When wurtzite CdO [P63mc] (+3% biaxial strain in the (11-20) plane) is calculated with GGA-PBEsol, the strain normal to the (11-20) plane is -4.163 %.
When CoCuSn2 [P-3m1] (-0.8% biaxial strain in the (11-20) plane) is calculated with GGA-PBEsol (remark: doubtful), the strain normal to the (11-20) plane is 0.929 %.